Computed values

tetragonal Pd-In compound PdIn5 (space group P4/mmm), uniaxial strain ∥ [110]: +0.75%
functional: OFR2
density of states within about 0.2 eV of the Fermi level: 0.383 states/eV per atom